Calculated properties

1. amorphous HfO<sub>2</sub> at an OH density of 6.7 per nm² on which Ru(dmpd)2 has reacted with a surface O-H* to give O-Ru(dmpd)* and Hdmpd, reaction Ru(dmpd)* + H2 → RuH(dmpd)* + H* (with that H on an atom that held the fragment), 1.19 nm² slab cell, gas phase at 10 Pa: transition-state theory on r2SCAN+rVV10 (remark: not checked against measurements; one patch of a glass that a learned potential made; the precursor's own reaction is doubtful; the product can fall back, so it assumes a further step that takes 1 s; the product is barely a minimum) log10 of the site-normalised net rate (s⁻¹) at 150 °C, parallel reactions not considered -17.8, log10 of the site-normalised net rate (s⁻¹) at 250 °C, parallel reactions not considered -16.4, log10 of the site-normalised net rate (s⁻¹) at 350 °C, parallel reactions not considered -15.5, log10 of the site-normalised net rate (s⁻¹) at 450 °C, parallel reactions not considered -14.9
2. bare Ru(0001), reaction [C8H18O3P]H* + HfCp(NMe2)3 → [C8H18O3P]Hf(C5H5)(NMe2)2* + HNMe2 (HfCp(NMe2)3 = (cyclopentadienyl)tris(dimethylamido)hafnium) at a full inhibitor layer of octylphosphonic acid (bound by OctPO3H2 → PC8H18O3* + ½ H2; 5.7 per nm²), 1.57 nm² cell, gas at 10 Pa: transition-state theory on rev-vdW-DF2//r2SCAN+rVV10 (remark: not checked against measurements; a lower path may exist; a structure isn't fully relaxed; an inhibitor lifts off the surface, over an unknown barrier; from a constrained structure, not a true saddle; the final products' energy is unknown; with estimated vibrations) log10 of the site-normalised net rate (s⁻¹) at 150 °C, parallel reactions not considered -139.5, log10 of the site-normalised net rate (s⁻¹) at 250 °C, parallel reactions not considered -114.2, log10 of the site-normalised net rate (s⁻¹) at 350 °C, parallel reactions not considered -96.9
3. amorphous SiO<sub>2</sub> with 4.1 OH/nm², reaction O-[C10H23Si]* + Hf(NMe2)4 → O-Hf(NMe2)3* + [C10H23Si]NMe2 (Hf(NMe2)4 = tetrakis(dimethylamido)hafnium) at a full inhibitor layer of (dimethylamino)dimethyl(octyl)silane (bound by SiMe2(nOct)(NMe2) + H* → SiC10H23* + C2H7N; 2.8 per nm²), 1.45 nm² slab cell, gas phase at 10 Pa: transition-state theory on rev-vdW-DF2//r2SCAN+rVV10 (remark: not checked against measurements; one patch of a glass that a learned potential made; the slab has a lower form; with estimated vibrations) log10 of the site-normalised net rate (s⁻¹) at 150 °C, parallel reactions not considered -32.7, log10 of the site-normalised net rate (s⁻¹) at 250 °C, parallel reactions not considered -27.5, log10 of the site-normalised net rate (s⁻¹) at 350 °C, parallel reactions not considered -23.9
4. pristine W(110), reaction [C6H6N]* + AlCl3 → Cl* + [C6H6N]AlCl2* at a full inhibitor layer of aniline (bound by aniline → C6H6N* + ½ H2; 2.7 per nm²), 1.48 nm² slab cell, gas phase at 10 Pa: transition-state theory on optB88-vdW//r2SCAN+rVV10 (remark: not checked against measurements; the product can fall back, so it assumes a further step that takes 1 s; with estimated vibrations) log10 of the site-normalised net rate (s⁻¹) at 150 °C, parallel reactions not considered -5.3, log10 of the site-normalised net rate (s⁻¹) at 250 °C, parallel reactions not considered -4.3, log10 of the site-normalised net rate (s⁻¹) at 350 °C, parallel reactions not considered -3.6
5. clean (100) surface of TiN, reaction [C4H9S]* + RuCpEt(CO)2 → [C4H9S]Ru(C5H5)Et(CO)* + CO (RuCpEt(CO)2 = dicarbonyl(cyclopentadienyl)(ethyl)ruthenium) at a full inhibitor layer of butanethiol (bound by BuSH → C4H9S* + ½ H2; 5.6 per nm²), 1.78 nm² slab cell, gas phase at 10 Pa: transition-state theory on r2SCAN+rVV10 (remark: not checked against measurements; from a constrained structure, not a true saddle; its electronic state is in doubt; the final products' energy is unknown; the reference layer relaxed to a lower form; with estimated vibrations) log10 of the site-normalised net rate (s⁻¹) at 150 °C, parallel reactions not considered -60.5, log10 of the site-normalised net rate (s⁻¹) at 250 °C, parallel reactions not considered -49.3, log10 of the site-normalised net rate (s⁻¹) at 350 °C, parallel reactions not considered -41.7